DFT results

PBEsol predicts that a Ni2Co3Fe(11-20) slab (space group P3m1, #156) (7.4 Å film) has a density of states within about 0.2 eV of the Fermi energy of 1.210 states/eV per atom, a spin polarisation near the Fermi level of -72.87 % and a maximum local spin moment of 2.928 μ_B.